compound  space group  system  method  remark  energy of substitution [eV]
CuC4NH3I  #2  silver-for-copper substitution, 1 in 4  HSE06+D3(BJ)  doubtful: it includes the strain energy of another functional's geometry  0.19
1T-vanadium diselenide  #164  niobium-for-vanadium substitution, 1 in 9  HSE06+D3(BJ)  doubtful: it includes the strain energy of another functional's geometry  -0.57
Pb4Sn3S6Se  #8  cadmium-for-lead substitution (site 1 of 4), 1 in 12  r²SCAN  -  0.00
Pb3CdSSe3  P1  Ag substituting for Cd, 1 in 4  rev-vdW-DF2  doubtful: it includes the strain energy of another functional's geometry  1.38
CaRh6As4  #187  zinc-for-arsenic substitution (9-fold site), 1 in 12  PBEsol  -  0.96
HfSbS4  -  fluorine-for-sulfur substitution (next to 2 Hf and 1 Sb) in a sheet, 1 in 24  PBEsol  -  -3.01
Co2WSi2  I4/mmm  Mo substituting for W, 1 in 5  r²SCAN  -  -0.65
Cd2Zn4SSe5  Cm  Al substituting for Zn (site 4 of 4), 1 in 12  r2SCAN+SOC  doubtful  0.98
Mg2Ga  #194  calcium-for-magnesium substitution, 1 in 36  HSE06  doubtful: it includes the strain energy of another functional's geometry  -0.81
B2 IrAl  Pm-3m  Pt substituting for Al, 1 in 16  LAK  doubtful: it includes the strain energy of another functional's geometry  3.29
CuIrGeS4  Imma  Al substituting for Ge, 1 in 4  HSE06  -  -1.18
Cd4Zn3SeTe6  #160  bismuth-for-tellurium substitution (site 3 of 6), 1 in 18  r2SCAN+rVV10  doubtful: it includes the strain energy of another functional's geometry  2.06
Rh7Ga  #225  indium-for-gallium substitution, 1 in 4  PBEsol  -  0.75
La6GeTe5  #12  selenium-for-tellurium substitution (site 3 of 3), 1 in 15  PET-OMAD-S (machine-learned potential)  -  -0.83
Ag2Sn  #12  silicon-for-tin substitution, 1 in 12  HSE06  doubtful: it includes the strain energy of another functional's geometry  0.94
Cd2GeAs4  #62  gallium-for-germanium substitution, 1 in 4  SevenNet-l3i5 (machine-learned potential)  -  -0.26